First-principles data

HfO<sub>2</sub>(001) (monoclinic, clean surface), N atom (bonded to 2 C and Hf, and to Hf of the surface; one of 2 alike) of intact adsorbed Hf(NMe2)4, areal coverage of 0.95 per square nanometer by HSE06 ΔSCF on r2SCAN+rVV10 geometries (remark: its lab check passed, but had no case like this; the surface is metastable, as it has a lower form; partly dissociated, with a bond stretched by over 18%; includes a rearrangement of the slab) → N 1s binding energy (referenced to the vacuum level of the adsorbate-free surface, calibrated to one measured line) 403.24 eV
beta-Si<sub>3</sub>N<sub>4</sub> (0001) (clean surface), surface N atom (bonded to 2 Si, and to Hf of the adsorbate; 0.2 Å below the adsorbate-free surface's top heavy atom; one of 3 alike) beside intact adsorbed HfCp(NMe2)3, areal coverage of 0.67 per square nanometer by PBEsol ΔSCF on r2SCAN+rVV10 geometries (remark: its lab check passed, but had no case like this; the surface is metastable, as it has a lower form; partly dissociated, with a bond stretched by over 18%; at best metastable, as a reacted form is lower) → N 1s binding energy (referenced to the vacuum level of the adsorbate-free surface, calibrated to one measured line) 402.16 eV, binding energy offset of the nitrogen 1s photoemission peak from the substrate's own peak -0.66 eV
hydroxylated (001) surface of monoclinic ZrO<sub>2</sub> with 7.5 bridging OH groups per nm², N atom (in C8H24N4Ta; bonded to 2 C and Ta, and to Zr of the surface; one of 2 alike) of the adsorbed product of the step O-H* + Ta(NMe2)5 → O-Ta(NMe2)4* + HNMe2, areal coverage of 0.93 per square nanometer by PBEsol ΔSCF on r2SCAN+rVV10 geometries (remark: its lab check passed, but had no case like this; the product may have lower forms) → N 1s binding energy (referenced to the vacuum level of the adsorbate-free surface, calibrated to one measured line) 402.78 eV
clean TiN(100) slab, N atom (in C4H10N; bonded to H and C, and to Ti of the surface) of the adsorbed product of the step SiH2(NHtBu)2 → SiH2(NHtBu)* + NHtBu*, areal coverage of 0.86 per square nanometer by r2SCAN ΔSCF on r2SCAN+rVV10 geometries (remark: its lab check passed, but had no case like this; the program warned about the relaxation's electronic state; the product may have lower forms; the hole is probably overscreened in this small cell) → E<sub>B</sub>(N 1s) (E<sub>F</sub> = 0, calibrated to one experimental line) 397.70 eV, binding energy offset of the nitrogen 1s photoemission peak from the substrate's own peak 0.48 eV, final-state relaxation term in BE(N 1s) − BE(substrate N 1s) 1.07 eV
AlN(10-10), with one NH2 on each top Al and one H on each top N, surface N atom (bonded to 2 H and Al, and to Zr of the adsorbate; 0.1 Å above the adsorbate-free surface's top heavy atom; one of 2 alike) beside intact adsorbed ZrCl4, coverage 1.08 per nm² by HSE06 ΔSCF on r2SCAN+rVV10 geometries (remark: its lab check passed, but had no case like this) → N 1s binding energy (referenced to the vacuum level of the adsorbate-free surface, calibrated to one measured line) 402.67 eV, binding energy offset of the nitrogen 1s photoemission peak from the substrate's own peak 1.73 eV